tetragonal ordered In0.6Ga0.4P (I-4m2, tetragonal), under uniaxial strain of -2.4% in the [100] direction | LDA | hole eff. mass (directional harmonic avg.): 0.164 m₀ | strain energy: 4.566 meV/atom | σ (uniaxial, tension positive): -2.684 GPa
Al2B2N3As (Pmm2), at 2 GPa | rVV10 (remark: doubtful) | hole eff. mass (directional harmonic avg.): 1.260 m₀
monoclinic ordered In0.4Ga0.6N (C2, monoclinic) | PBEsol | hole eff. mass (directional harmonic avg.): 0.201 m₀
tetragonal LiMg6InO8 (P4/mmm, tetragonal) | PBE (remark: doubtful) | hole eff. mass (directional harmonic avg.): 1.473 m₀
monoclinic KAgGeS3 (P21, monoclinic) | PBE (remark: doubtful) | hole eff. mass (directional harmonic avg.): 2.684 m₀
monoclinic BaSnS2 (P21/c, monoclinic), [010] axis strained by +2%, remaining dimensions unchanged | r2SCAN+rVV10 | hole eff. mass (directional harmonic avg.): 0.486 m₀ | strain energy: 1.777 meV/atom | σ (uniaxial, tension positive): 0.955 GPa
trigonal ordered Mg0.5Zn0.5O (P3m1, trigonal), under uniaxial strain of +1.5% in the [0001] direction | PBEsol | hole eff. mass (directional harmonic avg.): 0.986 m₀ | strain energy: 0.905 meV/atom | σ (uniaxial, tension positive): 1.818 GPa
monoclinic SiO2 (Cc, monoclinic) | PBEsol (remark: doubtful) | hole eff. mass (directional harmonic avg.): 2.485 m₀
trigonal ZrSnSSe3 (P3m1, trigonal), under biaxial strain of +2.4% in the (0001) plane | r2SCAN+D3(BJ) | hole eff. mass (directional harmonic avg.): 0.650 m₀ | strain energy: 12.29 meV/atom | ⟨σ∥⟩ (tension positive): 3.165 GPa
monoclinic Pb6SeS5 (C2/m, monoclinic), under biaxial strain of -0.75% in the (010) plane | PBE (remark: doubtful) | hole eff. mass (directional harmonic avg.): 0.141 m₀
PbSb2O6-type CaSb2O6 (P-31m), +2.4% biaxial strain in the (10-10) plane | PBEsol | hole eff. mass (directional harmonic avg.): 3.507 m₀ | strain energy: 7.845 meV/atom | ⟨σ∥⟩ (tension positive): 3.876 GPa
Lu2Ge2O5 (P-3m1) | rVV10 (remark: doubtful) | hole eff. mass (directional harmonic avg.): 2.008 m₀
rhombohedral AlB5N6 (R32, rhombohedral), under biaxial strain of -1% in the (0001) plane | LDA | hole eff. mass (directional harmonic avg.): 0.961 m₀
LaLuAl2O6 (P4/mmm) | PBEsol (remark: doubtful) | hole eff. mass (directional harmonic avg.): 0.843 m₀
trigonal WMoS2Se2 (P3m1, trigonal), under biaxial strain of -3.6% in the (0001) plane | GLLB-SC | hole eff. mass (directional harmonic avg.): 0.858 m₀
AlScInN3 (Imm2) | PBEsol | hole eff. mass (directional harmonic avg.): 0.520 m₀
tetragonal BaPbHf2O6 (P4/mmm, tetragonal) | PBEsol (remark: doubtful) | hole eff. mass (directional harmonic avg.): 1.600 m₀
monoclinic Ge4N4OS (Cm, monoclinic), -3% (001) biaxial strain, out-of-plane dimension fixed | LDA (remark: doubtful) | hole eff. mass (directional harmonic avg.): 2.342 m₀
monoclinic LuVO4 (P21, monoclinic), lattice fixed to that of LuNbO4 | SCAN (remark: doubtful) | hole eff. mass (directional harmonic avg.): 2.140 m₀
CdHgS2 (Cm), +1% uniaxial strain along [100] | GLLB-SC | hole eff. mass (directional harmonic avg.): 0.257 m₀
InS, sheet | PBEsol+D3(BJ) (remark: doubtful) | hole eff. mass (directional harmonic avg.): 3.491 m₀
monoclinic NaLiP2Se4 (Cm, monoclinic) | PBEsol+D3 (remark: doubtful: the gap is so narrow that the bands may be inverted) | hole eff. mass (directional harmonic avg.): 0.114 m₀
GaAlAs2 (P3m1) | MS2 | hole eff. mass (directional harmonic avg.): 0.191 m₀
tetragonal HfZrSi2O8 (I-4, tetragonal), under uniaxial strain of +1% in the [001] direction | PBEsol | hole eff. mass (directional harmonic avg.): 1.480 m₀ | strain energy: 0.734 meV/atom | σ (uniaxial, tension positive): 2.638 GPa
orthorhombic ordered Hf0.25Ti0.75O2 (Immm, orthorhombic), +3.6% (001) biaxial strain, out-of-plane dimension fixed | PBE | hole eff. mass (directional harmonic avg.): 2.613 m₀ | strain energy: 47.78 meV/atom | ⟨σ∥⟩ (tension positive): 17.78 GPa
In2GaAlS6 (R3) | PBE (remark: doubtful) | hole eff. mass (directional harmonic avg.): 0.674 m₀
rhombohedral KO3Br (R3m, rhombohedral), +4.5% [0001]/[11-20] shear strain | r2SCAN | hole eff. mass (directional harmonic avg.): 1.436 m₀ | strain energy: 2.087 meV/atom | shearing stress: 0.841 GPa
monoclinic Sc2TiSiO7 (Cm, monoclinic), under uniaxial strain of -0.5% in the [100] direction | optB88-vdW (remark: doubtful: the k-points may have missed a band edge, or a crossing of bands) | hole eff. mass (directional harmonic avg.): 4.292 m₀
Hf2GeSiO8 (I-4m2) | r2SCAN | hole eff. mass (directional harmonic avg.): 2.618 m₀
trigonal Cd5ZnS5Se (P3m1, trigonal) | PBEsol | hole eff. mass (directional harmonic avg.): 0.356 m₀
orthorhombic Ga3P2As (Imm2, orthorhombic), under uniaxial strain of +1.2% in the [001] direction | PBE | hole eff. mass (directional harmonic avg.): 0.144 m₀ | strain energy: 0.792 meV/atom | σ (uniaxial, tension positive): 1.070 GPa
trigonal ordered MoS1.5Se0.5 (P3m1, trigonal), under uniaxial strain of -1% in the [0001] direction | vdW-DF-cx | hole eff. mass (directional harmonic avg.): 0.777 m₀ | strain energy: 0.334 meV/atom | σ (uniaxial, tension positive): -0.628 GPa